DFT results

crystal, symmetry, case, functional, remark, result
CaZnGe, P-62m, -, r2SCAN meta-GGA, -, lattice parameter a 6.955 Å; lattice parameter c 4.371 Å; mass per unit volume 4.844 g/cm³; average distance from each atom to its closest neighbor 2.768 Å; shortest interatomic distance 2.647 Å
ScRhPt2, P4/mmm, "neutral V_Pt, 32-atom simulation cell", WC, -, N(E) within ~0.4 eV of EF 0.839 states/eV per atom
magnesium sesquicarbide (Mg2C3), C2/m, "(100) surface plane, 18.6 Å thick film", HSE06 hybrid DFT, -, computed energy gap 1.54 eV
Rb2Li2Zn2Te3S, C2, -, GGA-PBEsol, doubtful: it relaxed to a cell whose proportions differ from the given one's by over 8%, formation energy from the elements -0.90 eV per atom
MnBi2S4, P-1, "Fe_Mn (site 2 of 2), sublattice concentration 1/4", HSE06 hybrid DFT, not the ground state, computed largest Eg near the Fermi energy 1.997 eV; computed HOMO-LUMO gap 1.997 eV; total spin magnetic moment of the cell 19 μB; largest on-site spin moment 4.572 μB
YSc4N5, I4/m, -, r2SCAN meta-GGA, -, computed energy gap 0.43 eV
ScZr3In3, P63/m, "(0001) surface, 12.2 Å film", r²SCAN+rVV10, -, work function Φ 3.98 eV
LiNbO3-type zinc metatitanate, -, "Rh_Zn, sublattice concentration 1/8", GGA-PBEsol, -, substitution energy 2.90 eV